At the r²SCAN+rVV10 level, AcCl₆Cs₂Rb (space group C2/m) shows an E_hull of 64 meV atom⁻¹, an E_coh per atom of 3.95 eV/atom, a density of 3.37 g/cm³ and a formation energy per atom including spin-orbit coupling of -2.537 eV/atom.
According to HSE06 hybrid DFT, Tm₂Si₂O₇ (thulium pyrosilicate) (space group P1̄) (remark: 4f levels left out) has a computed energy band gap of 6.49 eV.